Crystal & Symmetry & Method & Average volume per atom [A^3/atom] \\
\hline
K$_3$CeNp$_2$Se$_6$ & C2/m & r2SCAN+rVV10 & 31 \\
NaCa$_2$PuBr$_8$ & P2/m & r2SCAN+U & 33 \\